{"compound": "SrO3", "space_group": "Aea2", "method": "r2SCAN meta-GGA", "bulk modulus [GPa]": 66}
{"compound": "GaKSb4", "space_group": "Pnma", "system": "Si-for-Ga substitution, substituted fraction x = 1/8", "method": "r2SCAN meta-GGA", "cell length a [Å]": 10.44, "lattice parameter b [Å]": 4.292, "c-axis length [Å]": 17.89, "average distance from the dopant site to its 4 nearest neighbors [Å]": 2.615, "per-atom volume change ΔV/V_0 [%]": -0.147}
{"compound": "phosphorus(V) sulfide", "space_group": "C2/c", "system": "As-for-S substitution (site 2 of 3), substituted fraction x = 1/40", "method": "HSE06+D3", "calculated max. energy gap near E_F [eV]": 1.209, "calculated HOMO-LUMO energy gap ΔE_HL [eV]": 1.209, "M_tot per cell [μB]": 1, "highest spin magnetic moment among all atomic sites [μB]": 0.326}
{"compound": "TlCdCsCl6", "space_group": "P312", "system": "(11-20)-oriented surface, 13.6 Å thick", "method": "DFT (PBEsol)", "calculated electronic band gap [eV]": 2.09}
{"compound": "CdHg4ZnS6", "space_group": "Cm", "system": "(010) surface, 18.4 Å film", "method": "HISS", "calculated electronic band gap [eV]": 1.81}
{"compound": "Heusler GaNi2Zr", "space_group": "Fm-3m", "system": "(110)-oriented surface, 6.4 Å thick", "method": "rev-vdW-DF2", "remark": "doubtful", "mean density of states in a window of roughly ±0.2 eV centred on E_F [states/eV per atom]": 0.568}
{"compound": "ullmannite-type IrSbS", "method": "HSE06 hybrid DFT", "conduction-band effective mass [m_0]": 0.97}
{"compound": "ordered In0.875Ga0.125As0.625Sb0.375", "space_group": "Pm", "system": "Se-for-As substitution (site 4 of 5), substituted fraction x = 1/10", "method": "r2SCAN meta-GGA", "cell length a [Å]": 6.207, "average distance from the dopant site to its 4 nearest neighbors [Å]": 2.733, "per-atom volume change ΔV/V_0 [%]": 1.096}
{"compound": "Zn8IrMg3", "space_group": "Cm", "system": "neutral C interstitial, 36-atom supercell, elemental reference states", "method": "DFT-LDA", "remark": "doubtful: it includes the strain energy of another functional's geometry", "formation energy E_f [eV]": 3.03}
{"compound": "Al2FeLiO6", "space_group": "C2/m", "system": "(010)-oriented surface, 8.4 Å thick", "method": "DFT (PBEsol)", "remark": "not the ground state", "E_vac − E_VBM [eV]": 6.39}
{"compound": "SnNiY", "space_group": "P31m", "system": "In-for-Sn substitution, substituted fraction x = 1/9", "method": "r2SCAN meta-GGA", "cell length a [Å]": 7.256, "c-axis length [Å]": 3.917, "average distance from the dopant site to its 4 nearest neighbors [Å]": 2.759, "per-atom volume change ΔV/V_0 [%]": 0.047}
{"compound": "MnFeAl2", "space_group": "I-4m2", "system": "Ga substituting for Al (site 2 of 2), 1 in 18", "method": "DFT (PBEsol)", "energy of substitution [eV]": 0.17}
{"compound": "AgC4N3", "space_group": "Ima2", "system": "Hf substituting for Ag, 1 in 4", "method": "rVV10", "M_tot per cell [μB]": 1, "highest spin magnetic moment among all atomic sites [μB]": 0.172}
{"compound": "AuCu5", "space_group": "P-62m", "system": "neutral Cu vacancy (next to 3 Au and 9 Cu), 36-atom cell, Cu-rich", "method": "HSE06 hybrid DFT", "remark": "doubtful: it includes the strain energy of another functional's geometry", "formation energy E_f [eV]": 0.71}
{"compound": "ZrBa6S8", "space_group": "Fm-3m", "method": "RS-DDH", "calculated max. energy gap near E_F [eV]": 3.737, "calculated HOMO-LUMO energy gap ΔE_HL [eV]": 3.737}
{"compound": "Ni2IrSb6", "space_group": "P-31m", "system": "Pt-for-Ni substitution, substituted fraction x = 1/6", "method": "optB88-vdW", "mean density of states in a window of roughly ±0.4 eV centred on E_F [states/eV per atom]": 0.349}